DFT results

Task: estimate the HSEsol result for NaBa4Lu3H6O6 (P21/c).
Answer: calculated lowest direct bandgap 4.12 eV, ρ_calc 6.28 g/cm³ and energy above the convex hull of competing phases 38 meV per atom

Task: estimate the HSE06 result for Y4GaO6(AsO4) (Cc).
Answer: calculated lowest direct bandgap 5.41 eV and calculated energy gap including spin-orbit interaction 5.38 eV